Computed values

[r2SCAN] an O vacancy near the interface of HfO2/SiO2 on Si(001), 0.1 Å into the amorphous HfO2 from interface 2, the first interface of SiO2 with HfO2, total charge 0, reaction: the O vacancy + H2 → 2 H on its cations (remark: one path at one site in one model; not checked against measurements): forward reaction barrier = 0.16 eV, activation energy for the reverse reaction, Ea,r = 1.88 eV, energy difference between final and initial states, E_f − Ei = -1.72 eV
[HISS] O vacancy near the amorphous HfO2/amorphous InGa3Zn2O8 interface, 1.0 Å into the amorphous HfO2 from interface 1, total charge +1, reaction: H in the O vacancy → the vacancy + H on a nearby anion (remark: one path at one site in one model; not checked against measurements): forward reaction barrier = 2.69 eV
[r2SCAN] O vacancy near the amorphous HfO2/amorphous SiO2 interface, 2.7 Å into the amorphous HfO2 from interface 1, total charge +1, reaction: H in the O vacancy → the vacancy + H on a nearby anion (remark: one path at one site in one model; not checked against measurements): forward reaction barrier = 3.21 eV, activation energy for the reverse reaction, Ea,r = 0.30 eV, energy difference between final and initial states, E_f − Ei = 2.91 eV
[HSE06] dangling bond on an N atom bonded to two Ga and one Al, near SiO2/polar-Al0.25Ga0.75N interfaces, 0.8 Å into the Al0.25Ga0.75N from interface 2, the N face, (000-1), of Al0.25Ga0.75N against SiO2, total charge 0, reaction: N• + H2 → N-H + H (remark: one path at one site in one model; the start is hardly a minimum; the reactants have a lower arrangement; not checked against measurements): forward reaction barrier = 0.01 eV, energy difference between final and initial states, E_f − Ei = -0.75 eV
[r2SCAN+rVV10] SiO2 on a Si(001) substrate, Si dangling bond (backed by three Si, a model of the Pb1 centre) near the interface, 0.6 Å into the Si from interface 2, total charge 0, reaction: Si-H + NH3 → Si-NH2 + H2 (remark: one path at one site in one model; an end point may not be fully relaxed; more than one step, with one saddle converged; the path dips below its start; not checked against measurements): forward reaction barrier = 0.83 eV
[r2SCAN] a Si dangling bond (backed by two C and one N) near the interface of nitrided SiO2 on 4H-SiC(11-20), 0.6 Å into the 4H-SiC from interface 2, total charge +1, reaction: Si-H + H in a bond of the channel → bare Si + H2 (remark: one path at one site in one model; the bonds that change differ from those named; the same calculation in HSE06 missed its lab check): forward reaction barrier = 0.94 eV, activation energy for the reverse reaction, Ea,r = 1.02 eV, energy difference between final and initial states, E_f − Ei = -0.09 eV
[LC-ωPBE] N dangling bond bonded to two Si, close to the interface of Si3N4 on polar Al0.25Ga0.75N faces, 1.8 Å into the amorphous Si3N4 from interface 2, the N face, (000-1), of Al0.25Ga0.75N against Si3N4, total charge 0, reaction: among the atoms of N• + H2, a step that breaks N-H and N-H and forms N-Si, N-H and Si-H (remark: one path at one site in one model; a more direct path may be much lower; the dangling bond's spin starts on another atom; more than one step, with one saddle converged; not checked against measurements): forward reaction barrier = 2.40 eV
[HSE06] ordinary oxygen site in the vicinity of the interface of amorphous Al2O3 on amorphous InGa3Zn2O8, 5.1 Å into the amorphous Al2O3 from interface 2, total charge +1, reaction: O-H → H on another O, sought towards the channel's middle (remark: one path at one site in one model; not checked against measurements): forward reaction barrier = 0.51 eV, activation energy for the reverse reaction, Ea,r = 1.79 eV, energy difference between final and initial states, E_f − Ei = -1.28 eV
[r2SCAN] an O vacancy near the interface of amorphous Al2O3 on amorphous InGaZn4O7, 0.1 Å into the amorphous Al2O3 from interface 1, total charge +1, reaction: H in the O vacancy → the vacancy + H on a nearby anion (remark: one path at one site in one model; not checked against measurements): forward reaction barrier = 1.47 eV, activation energy for the reverse reaction, Ea,r = 0.94 eV, energy difference between final and initial states, E_f − Ei = 0.53 eV
[r2SCAN] N dangling bond bonded to two Si, close to the interface of Si3N4 on polar GaN faces, 2.4 Å into the amorphous Si3N4 from interface 2, the N face, (000-1), of GaN against Si3N4, total charge 0, reaction: N-H + H′2 → N-H′ + HH′ (remark: one path at one site in one model; an end point may not be fully relaxed; more than one step, with one saddle converged; the path dips below its start; not checked against measurements): forward reaction barrier = 1.14 eV
[r2SCAN+rVV10] O vacancy near the amorphous HfO2/amorphous In3GaZn2O8 interface, 2.8 Å into the amorphous In3GaZn2O8 from interface 2, total charge 0, reaction: the O vacancy + H2 → 2 H on its cations (remark: one path at one site in one model; not checked against measurements): forward reaction barrier = 0.65 eV, activation energy for the reverse reaction, Ea,r = 1.16 eV, energy difference between final and initial states, E_f − Ei = -0.51 eV
[HSE06] Ga dangling bond back-bonded to three As atoms near the HfO2/GaAs(110) interface, 1.0 Å into the GaAs from interface 2, the lower (110) face of GaAs against HfO2, total charge +1, reaction: Ga-H + H in a bond of the channel → bare Ga + H2 (remark: one path at one site in one model; the bonds that change differ from those named; not checked against measurements): forward reaction barrier = 1.08 eV, activation energy for the reverse reaction, Ea,r = 0.73 eV, energy difference between final and initial states, E_f − Ei = 0.35 eV
[HSE06] unsaturated bond on a Si atom bonded to three C atoms, close to the interface of Al2O3 on 4H-SiC(0001), 0.9 Å into the 4H-SiC from interface 1, the Si face, (0001), of 4H-SiC against Al2O3, total charge +1, reaction: Si-H + H on an anion → bare Si + H2 (remark: one path at one site in one model; the H2 is bound to the site; a doubtful saddle; no saddle lies above both ends; this method missed its lab check): forward reaction barrier = 1.27 eV
[HSE06] SiO2 on pseudomorphic Si0.75Ge0.25(001) with the in-plane lattice constant of Si, Si dangling bond (backed by two Si and one Ge, a model of the Pb1 centre) near the interface, 1.0 Å into the Si0.75Ge0.25 from interface 1, total charge 0, reaction: Si• + H2O → Si-OH + H (remark: one path at one site in one model; the released atom ends up bonded, not free; not checked against measurements): forward reaction barrier = 2.02 eV, activation energy for the reverse reaction, Ea,r = 1.94 eV, energy difference between final and initial states, E_f − Ei = 0.08 eV
[RPBE] a regular Si-Si bond near the interface of SiO2 on Si0.5Ge0.5(001) strained to Si, 1.6 Å into the Si0.5Ge0.5 from interface 1, total charge 0, reaction: Si-Si + HF → Si-F + H-Si (remark: one path at one site in one model; not checked against measurements): forward reaction barrier = 1.85 eV
[r2SCAN] ordinary oxygen site in the vicinity of the interface of amorphous HfO2 on amorphous InGaZn4O7, 2.0 Å into the amorphous InGaZn4O7 from interface 2, total charge +1, reaction: O-H → H on another O, sought towards the channel's middle (remark: one path at one site in one model; the reactants have a lower arrangement; not checked against measurements): forward reaction barrier = 0.96 eV, energy difference between final and initial states, E_f − Ei = -0.22 eV
[HISS] O vacancy near the amorphous HfO2/amorphous Al2O3 interface, 0.9 Å into the amorphous HfO2 from interface 1, total charge +2, reaction: H in the O vacancy + H on a nearby anion → the vacancy + H2 (remark: one path at one site in one model; may include a change elsewhere in the stack; not checked against measurements): forward reaction barrier = 1.39 eV
[RPBE] Ge3≡Ge• dangling bond near the GeO2/Ge(001) interface, 0.9 Å into the Ge from interface 1, total charge 0, reaction: Ge-H + HF → Ge-F + H2 (remark: one path at one site in one model; not checked against measurements): forward reaction barrier = 1.58 eV, activation energy for the reverse reaction, Ea,r = 1.36 eV, energy difference between final and initial states, E_f − Ei = 0.22 eV
[r2SCAN] O vacancy near the amorphous HfO2/amorphous InGaZnO4 interface, 6.3 Å into the amorphous InGaZnO4 from interface 1, total charge +2, reaction: H in the O vacancy + H on a nearby anion → the vacancy + H2 (remark: one path at one site in one model; the H2 is bound to the site; a doubtful saddle; no saddle lies above both ends; not checked against measurements): forward reaction barrier = 1.56 eV
[r2SCAN] a regular O atom near the interface of amorphous SiO2 on amorphous InGaZnO4 (model 2), 2.1 Å into the amorphous InGaZnO4 from interface 2, total charge +1, reaction: O-H → H on another O, sought towards the channel's middle (remark: one path at one site in one model; an end point may not be fully relaxed; the reactants have a lower arrangement; not checked against measurements): forward reaction barrier = 0.62 eV, energy difference between final and initial states, E_f − Ei = -0.97 eV
[HISS] O vacancy near the amorphous Al2O3/amorphous InGaZnO4 interface, 0.2 Å into the amorphous InGaZnO4 from interface 1, total charge +1, reaction: H in the O vacancy → the vacancy + H on a nearby anion (remark: one path at one site in one model; not checked against measurements): forward reaction barrier = 2.02 eV
[HSE06] near-interface Si dangling bond with one Ge and two Si back-bonds under HfO2/SiO2 on Si-strained Si0.75Ge0.25(001), 0.4 Å into the Si0.75Ge0.25 from interface 1, the upper (001) face of Si0.75Ge0.25 against SiO2, total charge 0, reaction: Si-H → bare Si + H on a nearby anion (remark: one path at one site in one model; this method missed its lab check): forward reaction barrier = 2.62 eV, activation energy for the reverse reaction, Ea,r = 0.44 eV, energy difference between final and initial states, E_f − Ei = 2.18 eV
[RPBE] an N dangling bond (backed by two Si) near the interface of Si4O5N2 on Si(001), 4.6 Å into the amorphous Si4O5N2 from interface 2, total charge 0, reaction: N-H + H′2 → N-H′ + HH′ (remark: one path at one site in one model; the reactants have a lower arrangement; not checked against measurements): forward reaction barrier = 2.94 eV, energy difference between final and initial states, E_f − Ei = 0.00 eV
[RPBE] threefold-coordinated Si atom bonded to two Si and one O, close to the Al2O3/Si(001) interface, 0.6 Å into the Si from interface 1, the upper (001) face of Si against Al2O3, total charge 0, reaction: Si• + H2O → Si-OH + H (remark: one path at one site in one model; the released atom ends up bonded, not free; an end point may not be fully relaxed; more than one step, with one saddle converged; the path dips below its start; not checked against measurements): forward reaction barrier = 0.25 eV
[r2SCAN] an O vacancy near the interface of amorphous Al2O3 on amorphous In3GaZn2O8, 0.4 Å into the amorphous In3GaZn2O8 from interface 1, total charge +1, reaction: H in the O vacancy → the vacancy + H on a nearby anion (remark: one path at one site in one model; not checked against measurements): forward reaction barrier = 1.75 eV, activation energy for the reverse reaction, Ea,r = 1.51 eV, energy difference between final and initial states, E_f − Ei = 0.25 eV